Calculated properties

| compound | space group | functional | density-of-states mass of the n side's electrons [mₑ] | calculated excess of its least direct gap over that gap [eV] |
|---|---|---|---|---|
| ordered In0.875Ga0.125Se | R3m | HSE06 with spin-orbit coupling | 0.17 | 0.00 |